Computed values

formula	system	theory	remark	electronic part (gas phase) of the Gibbs activation barrier at 25 °C [kJ/mol]	continuum solvation contribution to ΔG‡ at 25 °C [kJ/mol]	zero-point correction to the Gibbs free energy barrier at 25 °C [kJ/mol]	finite-temperature enthalpy correction to the Gibbs free energy barrier (without ZPVE) at 25 °C [kJ/mol]	activation entropy term −TΔS‡ at 25 °C [kJ/mol]
the aqueous cleavage of the Si-O bond of Si(OH)2F-OSiH3 (a cluster model of SiO2) by water (helped by H3PO4)	3 further explicit waters, etchant at 1 mol/L, associative path	ωB97M-V/SMD//B3LYP-D4	this method missed its lab check	-38.9	31.1	1.5	-6.6	68.7
the aqueous cleavage of the Si-O bond of SiF-O at a corner of the cage Si4O6, whose other corners bear H (a cluster model of SiO2) by F⁻	3 further explicit waters, etchant at 1 mol/L, associative path	ωB97M-V/SMD//B3LYP-D4	this method missed its lab check; rough, as its top isn't a saddle	-17.8	-4.9	10.5	0.1	55.0
aqueous cleavage of the Sn-O bond of Sn(OH)3-OZn(OH)(H2O)2 (a cluster model of an oxide of In, Ga, Zn or Sn, such as IGZO or ITO) by water	3 extra explicit H2O, pure water, hydrolysis reaction	ωB97M-V/SMD//B3LYP-D4	this method missed its lab check; the metal has fewer neighbors than in many solids, so may react far more easily than its film; the metal may hold too few waters; ωB97M-V's barriers on metals are below measured ones; forms with a further bridge, which can be much lower, were left out	-36.6	89.2	0.2	-2.2	4.0
Si-O acid hydrolysis step in wet etching of Sn silicate with aqueous H₃O⁺ (cluster model Si(OH)₃-OSn(OH)₃)	with 3 extra explicit water molecules and 1 M etchant, via an associative route	ωB97M-V/SMD//B3LYP-D4	this method missed its lab check; the metal has fewer neighbors than in many solids, so may react far more easily than its film; the metal may hold too few waters; forms with a further bridge, which can be much lower, were left out	87.8	-25.5	-4.4	-5.7	11.7